[DFT (PBEsol)] IrNi3Ge2Si2 (space group Pm), +4.5% biaxial strain in the (100) plane: calculated band gap = 0.00 eV
[r2SCAN+rVV10] SnGe3O8 (space group C2, monoclinic): calculated band gap = 3.33 eV